Simulation summary

ordered Hf₀.₅Zr₀.₅STe [P3m1] by optB88-vdW -> bulk modulus 31 GPa
TiRu₂ intermetallic [Cmmm] by PET-OMat-S (machine-learned potential) -> bulk modulus 213 GPa
potassium calcium bismuth arsenide (K₂Ca₂BiAs) [P4mm] by SevenNet-0 (machine-learned potential) -> bulk modulus 19 GPa
Ag₅In intermetallic [R32] by GGA-PBEsol -> bulk modulus 110 GPa